Compound; System; Functional; Remark; κL at 200 K [W m⁻¹ K⁻¹]; κL at 400 K [W m⁻¹ K⁻¹]; κL at 600 K [W m⁻¹ K⁻¹]
4H-SiC; Sn_{C} center, 4H phase, 1×10^20 cm^-3 neutral defects on hexagonal C sites, average over crystal directions; r²SCAN + T-matrix and Boltzmann transport; this method missed its lab check; 214; 113; 80.9